Computed values

## PTeS2 (P1)
rVV10 results
lowest zone-center optical phonon frequency (negative if imaginary): 41.18 cm-1